First-principles data

Formula  Space group  Case  Theory  net magnetic moment μ [μB per atom]
silver copper fluoride Ag2CuF4  #64  -0.5% biaxial strain in the (001) plane  HSE06  0.14